Simulation summary

r²SCAN ΔSCF run on monoclinic ZrO2(010) slab contacted on both sides by TiN(001), with a surplus of 5.5 O atoms nm⁻², Zr atom (bonded to 7 O at 2.05 to 2.34 Å; 3.5 Å from the defect's centre; 3.2 Å into the monoclinic ZrO2(010) from the electrode's outer plane) at Y on Zr's site (2.9 Å into the monoclinic ZrO2(010) from the electrode's outer plane) in a stack (remark: atoms' shifts narrowly missed their lab check; one small model of the interface; a final state screened by an electron from the metal, up to 1 eV under the poorly screened one; the oxide's binding energies are probably too high) finished: Zr 3d core-level shift relative to the free ZrF4 molecule (solid BE from E_F, molecular BE from E_vac) = -8.95 eV